DFT results

crystal	symmetry	system	theory	remark	result
Ir7NiSnGe3	Cm, no. 8	-	N12	-	electronic DOS in a window of about ±0.4 eV centered on the Fermi energy 0.645 states/eV per atom
Co2NiAg	P4/mmm, no. 123	-	vdW-DF2	-	electronic DOS in a window of about ±0.4 eV centered on the Fermi energy 1.345 states/eV per atom; near-EF spin polarization -74.63 %; largest local magnetic moment (spin contribution) 1.692 μ_B
Fe3B4	Immm	C substituting for B (9-fold site), 1 in 20	GGA-PBEsol	-	electronic DOS in a window of about ±0.4 eV centered on the Fermi energy 0.642 states/eV per atom; near-EF spin polarization -31.69 %; total spin magnetic moment of the cell 15.88 μ_B; largest local magnetic moment (spin contribution) 1.244 μ_B
Al4Zr2C5	C2/m, no. 12	point defect Hg_{Al} (site 1 of 2), site fraction 1/12	GGA-PBEsol	doubtful: it relaxed to a cell whose proportions differ from the given one's by over 8%	electronic DOS in a window of about ±0.4 eV centered on the Fermi energy 0.221 states/eV per atom